Simulation summary

Crystal & Symmetry & Theory & Result & lab value \\
\hline
C & Fd-3m & HSEsol & theoretical minimum vertical band gap 6.940 eV & smallest direct gap 7.3 eV (diamond, 298 K) \\
Ta3W4Ag & Pm & MS2 & theoretical band-gap energy 0.00 eV & - \\